At the PET-OMat-S (machine-learned potential) level, Mo2AlC (R-3m, No. 166) (at the lattice parameters of Ti2AlC) shows a lowest optical phonon at the zone centre (negative if imaginary) of 133.5 cm⁻¹. At the r2SCAN meta-GGA level, Hf2WAl3 (R-3m, No. 166) (+3% strain along [0001], no Poisson relaxation) shows a mean distance to the nearest neighbour of 2.792 Å, a shortest distance from W to its first shell of neighbours of 2.713 Å and a longest distance from W to its first shell of neighbours of 2.713 Å.